DFT results

GdY2Ag3In3 (Amm2), +1% biaxial strain in the (001) plane, other dimensions held by PBEsol => average DOS within approximately ±0.2 eV of the Fermi level 0.482 states/eV per atom, spin polarization P close to the Fermi level -8.07 %, largest on-site spin moment 6.811 Bohr magnetons, ΔE vs. the undeformed cell 2.351 meV/atom, mean in-plane stress σ∥ (positive = tensile) 1.728 GPa
MgCoNi3O8 (No. 166), -3% biaxial strain in the (11-20) plane by HSE06 => calculated energy band gap 0.00 eV